First-principles data

[r²SCAN] TbZnAsO (space group P4/nmm): density ρ = 7.58 g/cm3, ΔE vs. competing phases = -45 meV atom⁻¹